Calculated properties

Compound; Space group; Case; Functional; Total spin population on the C atoms [electrons]; Total spin population on the Cl atoms [electrons]; Total spin population on the Si atoms [electrons]
4H-SiC; P63mc; C on Si's site next to Cl on C's site, 4H polytype, charge +2, spin 1/2, on the hexagonal site of Si and the quasi-cubic site of C, about Cs symmetry; r2SCAN on HSE06 geometries; 0.69; 0.02; 0.28